Computed values

ordered Ga0.6Al0.4As [Cm], silicon substitutional on gallium (site 2 of 2), 1 in 9
functional: WC
remark: doubtful: it includes the strain energy of another functional's geometry
substitution energy E_sub: 1.4 eV

rutile iridium oxide, fluorine substitutional on oxygen, 1 in 16
functional: PBEsol
substitution energy E_sub: 0.5 eV

MoTaS2Se2 [P-6m2], niobium substitutional on tantalum, 1 in 4
functional: PET-OMat-S (machine-learned potential)
remark: doubtful: it includes the strain energy of another functional's geometry
substitution energy E_sub: 0.1 eV

SnTiO4 [I-4m2], tantalum substitutional on tin, 1 in 5
functional: PBE
substitution energy E_sub: -3.8 eV

SnHfS4 [Imma], antimony substitutional on sulfur (next to 1 Hf and 2 Sn), 1 in 16
functional: PW91
remark: doubtful: it includes the strain energy of another functional's geometry
substitution energy E_sub: 1.0 eV

Al2Cu2AgNi [P4mm], gold substitutional on nickel, 1 in 4
functional: PBE
substitution energy E_sub: 0.4 eV

ordered Ge0.875Si0.125 [R3], boron substitutional on silicon, 1 in 4
functional: LDA
substitution energy E_sub: 0.6 eV

ordered Sc0.5In0.5N [P-3m1], germanium substitutional on indium (site 2 of 2), 1 in 9
functional: PBE
substitution energy E_sub: 0.6 eV

Sn2CuPdAg4 [Pm], zinc substitutional on palladium, 1 in 4
functional: PET-MAD-S 1.6 (machine-learned potential)
substitution energy E_sub: 0.7 eV

titanium monosilicide [Cmmm], molybdenum substitutional on titanium, 1 in 16
functional: LDA
remark: doubtful: it includes the strain energy of another functional's geometry
substitution energy E_sub: 0.9 eV

WHfSTe3 [P3m1], In substituting for Hf, 1 in 4
functional: rev-vdW-DF2
substitution energy E_sub: 2.8 eV

Sc2YN3 [C2/m], carbon substitutional on nitrogen (site 2 of 2), 1 in 15
functional: MACE-MPA-0 (machine-learned potential)
substitution energy E_sub: 3.5 eV

Ti3NbC4 [R-3m], chlorine substitutional on carbon (next to 6 Ti), 1 in 16
functional: PBE
substitution energy E_sub: 0.9 eV

InGa3Se3S [P3m1], Sn substituting for In, 1 in 4
functional: LDA
remark: doubtful: it includes the strain energy of another functional's geometry
substitution energy E_sub: 1.2 eV

Mo3TiC2N2 [P-3m1], sulfur substitutional on carbon, 1 in 8
functional: r2SCAN
remark: doubtful: it includes the strain energy of another functional's geometry
substitution energy E_sub: 0.3 eV

TiHfMgO5 [C2/m], zirconium substitutional on hafnium, 1 in 6
functional: PET-OMat-S (machine-learned potential)
substitution energy E_sub: 0.4 eV

Sb2SSeTe [R3m], phosphorus substitutional on sulfur, under -1.5% of biaxial strain in the (0001) plane, 1 in 7
functional: LDA
substitution energy E_sub: 1.3 eV

ordered MgSe0.25Te0.75 [P-4m2], phosphorus substitutional on selenium, 1 in 4
functional: r2SCAN
remark: doubtful: it includes the strain energy of another functional's geometry
substitution energy E_sub: 2.8 eV

Mo2WZrSi4 [Pmm2], scandium substitutional on tungsten, 1 in 4
functional: r2SCAN+SOC
remark: doubtful: it includes the strain energy of another functional's geometry
substitution energy E_sub: -1.3 eV

AlLaSc2O6 [R3], cadmium substitutional on aluminum, 1 in 4
functional: PBE
substitution energy E_sub: 5.8 eV

TiV3O8 [C2/m], Bi substituting for V (site 2 of 2), 1 in 9
functional: PBE
remark: doubtful: it includes the strain energy of another functional's geometry
substitution energy E_sub: 5.0 eV

LaB4C2 [Amm2], zirconium substitutional on lanthanum, 1 in 4
functional: PBE
substitution energy E_sub: 2.1 eV

3C-silicon carbide, indium substitutional on silicon, 1 in 16
functional: LDA
remark: doubtful: it includes the strain energy of another functional's geometry
substitution energy E_sub: 4.2 eV

In4TeSe2S [P3m1], Al substituting for In (site 2 of 4), 1 in 16
functional: PBE+D3(BJ)
substitution energy E_sub: -0.3 eV

ThBaTe4 [C2/m], sulfur substitutional on tellurium (next to 1 Te), 1 in 24
functional: PBEsol
substitution energy E_sub: -0.2 eV

ruthenium aluminide [R-3m], gallium substitutional on aluminum, under -1.5% of biaxial strain in the (111) plane, 1 in 16
functional: PBEsol
substitution energy E_sub: 0.6 eV

Si4GeC3 [P-43m], antimony substitutional on carbon, 1 in 12
functional: SevenNet-l3i5 (machine-learned potential)
substitution energy E_sub: 1.6 eV

CdLi2GeSe4 [I-42m], indium substitutional on cadmium, 1 in 5
functional: PBEsol+D3(BJ)-ATM
remark: doubtful
substitution energy E_sub: 0.5 eV

ordered Sn0.5Si0.5O2 [P-42_1m], germanium substitutional on tin, 1 in 4
functional: WC
remark: doubtful: it includes the strain energy of another functional's geometry
substitution energy E_sub: -0.2 eV

diniobium carbide [P-3m1], nitrogen substitutional on carbon, 1 in 9
functional: PBEsol
remark: doubtful: it includes the strain energy of another functional's geometry
substitution energy E_sub: -1.5 eV

SnPbSeTe [R3m], indium substitutional on tin, 1 in 7
functional: r2SCAN
remark: doubtful: it includes the strain energy of another functional's geometry
substitution energy E_sub: -0.1 eV

Ge4Si3C3 [Cm], As substituting for Ge (site 3 of 4), 1 in 12
functional: r2SCAN+D3(BJ)
remark: doubtful: it includes the strain energy of another functional's geometry
substitution energy E_sub: 1.3 eV